First-principles data

At the transition-state theory on RPBE with PBEsol's prefactor level, Zr/Ru(0001) (single adatom, B step, triangular microfacet) (remark: the same calculation in r2SCAN+rVV10 missed its lab check on barriers) shows an adatom jump rate per path on the terrace at 25 °C of 2.9e+06 s⁻¹, an adatom jump rate per path on the terrace at 100 °C of 4.7e+07 s⁻¹, an adatom jump rate per path on the terrace at 250 °C of 1.1e+09 s⁻¹ and an adatom jump rate per path on the terrace at 400 °C of 6.4e+09 s⁻¹.
At the transition-state theory on RPBE with PBEsol's prefactor level, a single Pd adatom at a B step (with a triangular microfacet) of Pd(111) (remark: the same calculation in r2SCAN+rVV10 missed its lab check on barriers; the slab's magnetism may be an artefact; only a scale, as the barrier is under 3 kT) shows an adatom jump rate per path on the terrace at 250 °C of 1.6e+11 s⁻¹ and an adatom jump rate per path on the terrace at 400 °C of 2.7e+11 s⁻¹.